DFT results

Formula; Space group; System; Method; Result
Mo2ZrN3; P-3m1; -1% biaxial strain in the (0001) plane; DFT (PBE); "average DOS within approximately ±0.4 eV of the Fermi level 0.543 states/eV per atom; energy relative to the unstrained structure 3.925 meV per atom; direction-averaged in-plane stress σ_ip (positive for tension) -5.879 GPa"
Sn3Si7C2; P3m1; -; DFT (PBEsol); average DOS within approximately ±0.4 eV of the Fermi level 0.220 states/eV per atom
TaMo2Co8Ni; Pmm2; -; DFT (PBE); "average DOS within approximately ±0.4 eV of the Fermi level 0.858 states/eV per atom; spin polarization near the Fermi level -12.22 %; largest atomic spin magnetic moment 0.415 Bohr magnetons"
bct Sn; I4/mmm, #139; -; r2SCAN meta-GGA; "average DOS within approximately ±0.4 eV of the Fermi level 0.524 states/eV per atom; highest phonon frequency at q = 0 for the cell used in the calculation 86.92 1/cm"
tungsten thallium oxide W3TlO9; P6mm, #183; -3.6% biaxial strain in (10-10), no Poisson relaxation; DFT (PBE); "average DOS within approximately ±0.4 eV of the Fermi level 0.137 states/eV per atom; direction-averaged in-plane stress σ_ip (positive for tension) -20.61 GPa"
hafnium zirconium titanium silicide HfZr5Ti4Si6; Amm2, #38; +3% biaxial strain in (001), no Poisson relaxation; revPBE; average DOS within approximately ±0.4 eV of the Fermi level 0.656 states/eV per atom
tungsten molybdenum nitride WMo2N3; P6_3/mmc, #194; -; DFT (PBEsol); "average DOS within approximately ±0.4 eV of the Fermi level 0.453 states/eV per atom; energy relative to the P-3m1 ordering -0.275 meV per atom"
intermetallic MnFePdNi9; Amm2, #38; -; DFT-LDA; "average DOS within approximately ±0.4 eV of the Fermi level 1.266 states/eV per atom; spin polarization near the Fermi level -21.38 %; largest atomic spin magnetic moment 2.766 Bohr magnetons"